Calculated properties

crystal; case; method; remark; result
surface reaction ZnCl2_ads → ZnCl_ads + Cl_ads on single-crystal Cu(111); -; harmonic transition-state theory on optB88-vdW//rev-vdW-DF2; "the same calculation in rev-vdW-DF2 missed its lab check on barriers; the saddle is mainly another motion than the bond's breaking"; "decadic logarithm of the forward rate coefficient in s⁻¹ at 200 °C 12.0; decadic logarithm of the forward rate coefficient in s⁻¹ at 300 °C 12.1; decadic logarithm of the forward rate coefficient in s⁻¹ at 400 °C 12.1; log10 of the reverse reaction rate per site in s⁻¹ at unit coverages and 300 °C 9.8; log10 of the fraction of gas-phase collisions with the surface that lead to reaction at 300 °C 0.0"
surface reaction WI3_ads → WI2_ads + I_ads on single-crystal W(110); -; harmonic transition-state theory on optB88-vdW//rev-vdW-DF2; "the same calculation in rev-vdW-DF2 missed its lab check on barriers; a bond is so stretched that an adsorbate may be little more than its pieces"; "decadic logarithm of the forward rate coefficient in s⁻¹ at 200 °C 9.9; decadic logarithm of the forward rate coefficient in s⁻¹ at 300 °C 10.3; decadic logarithm of the forward rate coefficient in s⁻¹ at 400 °C 10.6; log10 of the reverse reaction rate per site in s⁻¹ at unit coverages and 300 °C 7.2"
RuO3(OH)* + H* -> RuO3* + H2O* on Ru (10-11); -; harmonic transition-state theory on optB88-vdW//rev-vdW-DF2; "the same calculation in rev-vdW-DF2 missed its lab check on barriers; a bond is so stretched that an adsorbate may be little more than its pieces; the saddle is only one stage's, and another may be higher; the barrier may be far too high, as the path may not begin at the reactant's lowest pose; the path may not begin at the reactant's pose; DFT didn't follow the whole path"; "200 °C forward rate constant per site at unit coverages, log10(k/s⁻¹) 1.5; 300 °C forward rate constant per site at unit coverages, log10(k/s⁻¹) 3.6; 400 °C forward rate constant per site at unit coverages, log10(k/s⁻¹) 5.0"
the reaction Al(CH3CH(CH2)CH3)(CH3CH(CH3)O)* → Al(CH3CH(CH3)O)* + CH3CH(CH2)CH3* on Al-terminated Al3Ti(110); -; harmonic transition-state theory on rev-vdW-DF2; this method missed its lab check on barriers; "decadic logarithm of the forward rate coefficient in s⁻¹ at 200 °C 2.7; decadic logarithm of the forward rate coefficient in s⁻¹ at 300 °C 4.5; decadic logarithm of the forward rate coefficient in s⁻¹ at 400 °C 5.7; log10 of the reverse reaction rate per site in s⁻¹ at unit coverages and 300 °C 11.7"
*MoNCl4 + *H → *MoNCl3 + *HCl over Mo/N-terminated β-phase Mo2N(001); -; harmonic transition-state theory on optB88-vdW//rev-vdW-DF2; "the same calculation in rev-vdW-DF2 missed its lab check on barriers; the saddle is only one stage's, and another may be higher; DFT didn't follow the whole path; the saddle is mainly another motion than the bond's breaking"; "200 °C forward rate constant per site at unit coverages, log10(k/s⁻¹) -13.4; 300 °C forward rate constant per site at unit coverages, log10(k/s⁻¹) -8.7; 400 °C forward rate constant per site at unit coverages, log10(k/s⁻¹) -5.4; log10 of the reverse reaction rate per site in s⁻¹ at unit coverages and 300 °C -1.5"
Mo(111): cyclo[C(CHC)CHCHCHCHCH]* → cyclo[C(CC)CHCHCHCHCH]* + H*; -; harmonic transition-state theory on rev-vdW-DF2; this method missed its lab check on barriers; "decadic logarithm of the forward rate coefficient in s⁻¹ at 200 °C 5.4; decadic logarithm of the forward rate coefficient in s⁻¹ at 300 °C 6.9; decadic logarithm of the forward rate coefficient in s⁻¹ at 400 °C 7.9; log10 of the reverse reaction rate per site in s⁻¹ at unit coverages and 300 °C 4.4"
reaction Al(CH3CH(CH2)CH3)3* → Al(CH3CH(CH2)CH3)2* + CH3CH(CH2)CH3* on Al-terminated θ-CuAl2(001) precovered with 1.1 acac per nm²; 1.83 nm² cell, acac: acetylacetonate; harmonic transition-state theory on r2SCAN+rVV10//rev-vdW-DF2; "the same calculation in rev-vdW-DF2 missed its lab check on clean surfaces' barriers; the surface itself rearranges; the barrier may be too high, as the path starts above the reactants' lowest state; the layer rearranges into a higher form than its reference, and a lower one may exist; may be too fast, as any rise to the separated fragments isn't counted"; "decadic logarithm of the forward rate coefficient in s⁻¹ at 200 °C 5.8; decadic logarithm of the forward rate coefficient in s⁻¹ at 300 °C 6.9; decadic logarithm of the forward rate coefficient in s⁻¹ at 400 °C 7.7"
CH* → C* + H* on Al/Ni-terminated NiAl(110); -; harmonic transition-state theory on r2SCAN+rVV10//rev-vdW-DF2; the same calculation in rev-vdW-DF2 missed its lab check on barriers; "decadic logarithm of the forward rate coefficient in s⁻¹ at 200 °C 2.8; decadic logarithm of the forward rate coefficient in s⁻¹ at 300 °C 4.7; decadic logarithm of the forward rate coefficient in s⁻¹ at 400 °C 6.0; log10 of the reverse reaction rate per site in s⁻¹ at unit coverages and 300 °C 5.0"